Q: What does r2SCAN+rVV10 give for Li3SnGe2 (Cmcm)?
A: The calculated energy gap is 0.00 eV.

Task: estimate the DD-r2SCANH result for CaTiO3 (R3c).
Answer: Eg^dir − Eg (DD-r2SCANH) 0.10 eV

Task: estimate the r²SCAN result for Tm6YS8 (Fm-3m).
Answer: ξ_clean (r²SCAN) 2900 nm, clean-limit London penetration depth (r2SCAN) 50 nm, r2SCAN product λ⟨ω²⟩ of EPC constant and mean square phonon frequency 145 meV² and logarithmic average phonon frequency ω_log in r2SCAN 14.1 meV

Task: estimate the perturbation theory for the dielectric response (r2SCAN) result for Ba8CdSnSb6O24 (I-4m2).
Answer: ε∞ (polaron model input) 5.68

Q: What does HSE06 give for Rb2Hg3Se2S2 (Pbcn)?
A: The calculated Eg^dir is 2.40 eV.

Q: What does r²SCAN give for MgTiNb2O8 (P2) (no spin)?
A: The enthalpy of formation is -3.07 eV per atom.

Task: estimate the r2SCAN+U result for CuO (Pbam).
Answer: enthalpy of formation -0.79 eV per atom
Measurements on CuO (C2/c) find a formation enthalpy of -157 kJ/mol (298 K).

Task: estimate the r²SCAN result for ScAl3N4 (P3m1).
Answer: net spin moment 0.00 Bohr magnetons per atom

Task: estimate the r²SCAN result for corundum-type Ti2O3.
Answer: bulk modulus 231 GPa
Experiment gives it a bulk modulus of 206.44 GPa (α-Al2O3 type, 296 K, isothermal, Hill average of single-crystal constants, ultrasonic pulse).

Task: estimate the HSE06 result for CoIrSb5As (C2/m).
Answer: calculated energy gap 0.29 eV

Task: estimate the HSE06 result for Cs2Pd3Te4 (Fmmm).
Answer: enthalpy of formation -0.85 eV per atom

Task: estimate the r²SCAN result for LaIr3B2 (P6/mmm).
Answer: Ep,mid/Ep,max of the three principal plasma energies 0.67, solar absorptance of a flat surface 47 %, daylight transmittance at a film thickness of 10 nm 22 %, plasmonic quality factor −ε1/ε2 at 633 nm 0.00, optical reflectance for 633 nm light 55 % and reflectance contrast between polarisations at 633 nm 8 points